MgZr3Zn2NiAl2 (Amm2, no. 38) | AM05 | density of states within about 0.2 eV of the Fermi energy: 0.355 states/eV per atom
VO2 (vanadium dioxide) (Fm-3m, no. 225) | SCAN+rVV10 | density of states within about 0.2 eV of the Fermi energy: 0.632 states/eV per atom | average band velocity magnitude at EF: 1.477 10⁵ m/s | degree of spin polarisation around EF: 100 % | largest local magnetic moment (spin contribution): 1.165 μB
Sr2AuZn (Amm2, no. 38) | r2SCAN | density of states within about 0.2 eV of the Fermi energy: 0.635 states/eV per atom | average band velocity magnitude at EF: 4.280 10⁵ m/s | Drude ħω_p (rms average over x, y and z): 3.789 eV | orientationally averaged ρλ figure of merit: 20.10 10⁻¹⁶ Ω m²
LaBiRuAlO6 (R3, no. 146), 3 GPa | r2SCAN | density of states within about 0.2 eV of the Fermi energy: 0.404 states/eV per atom | degree of spin polarisation around EF: -99.89 % | largest local magnetic moment (spin contribution): 0.648 μB